Computed values

According to HSE06, Co3RuAg6Cu6 (space group Pm) (under uniaxial strain of +1% in the [100] direction, other dimensions fixed) has a density of states within about 0.4 eV of the Fermi level of 0.290 states/eV per atom, a spin polarisation near the Fermi level of -18.27 % and a largest spin moment on one atom of 2.322 μB.
According to PBEsol+DMFT, CoNiPt2 (space group P-1) has a largest lasting moment of a d shell in the paramagnet of 1.408 μB, a largest instantaneous moment of a d shell of 1.841 μB and a mass enhancement of the quasiparticles of 2.553.
At the HSE06 level, ordered Sn0.75Ge0.25 (space group I-42d) (at the lattice parameters of Sn3Pb) shows a calculated band gap of 0.00 eV.
According to LDA, CIN (space group P4/nmm) (at the lattice parameters of CBrN) has a hole mass (harmonic mean over directions) of 0.979 m_e.
At the PBEsol level, Au2Pb5 (space group R-3m) (at 0.5 GPa) shows a density of states within about 0.2 eV of the Fermi level of 0.518 states/eV per atom.
According to HSE06, K4WO5 (space group I4) has a calculated band gap of 4.77 eV.
According to r2SCAN, Sc3Cu2Ag3 (space group P-62m) has a density of states within about 0.2 eV of the Fermi level of 0.575 states/eV per atom, a shear modulus (Hill average) of 37.25 GPa, a Young's modulus (Hill average) of 98.41 GPa, an elastic constant C11 of 155.3 GPa, an elastic constant C12 of 69.58 GPa and an elastic constant C13 of 68.25 GPa.
At the TASK level, Sr2CuCrO3S (space group Pmmn) (FM configuration) shows a net magnetic moment of 0.37 μB/atom.
At the GLLB-SC level, BeGa2Te4 (space group I-4) (+2% (001) biaxial strain) (remark: doubtful: the result may have an error that comes from the set-up or the analysis) shows a hole mass (harmonic mean over directions) of 0.331 m_e.
According to PBEsol, W2Ru5 (space group R-3m) has a volume of 14.1 Å³/atom.
At the PBEsol level, Cs2Te3 (space group Cmc21) (+1% uniaxial strain along [100]) shows a volume of 42.8 Å³/atom.
According to HSE06, Pt3Ni3Mg2 (space group Pmmm) has a density of states within about 0.2 eV of the Fermi level of 0.282 states/eV per atom, a spin polarisation near the Fermi level of -22.48 % and a largest spin moment on one atom of 0.934 μB.
According to HSE06, Sn2ZnCdTe4 (space group P3m1) has a calculated smallest direct gap of 0.620 eV.
According to LDA, In3NAsSb (space group Cm) (Cm-ordered, unlike-pair fraction 67%) (remark: doubtful: it includes the strain energy of another functional's geometry) has an energy relative to the Cm order with 33% unlike pairs of -68.53 meV/atom.
According to r2SCAN, SrB2S4 (space group I4/m) has a density of 2.882 g/cm³, a mean distance to the nearest neighbour of 2.087 Å, a lattice constant a of 7.325 Å, a lattice constant c of 5.100 Å and a shortest distance from Sr to another atom of 3.022 Å.
According to vdW-DF2, W2ZrS5Te (space group P3m1) has a density of states within about 0.2 eV of the Fermi level of 0.253 states/eV per atom.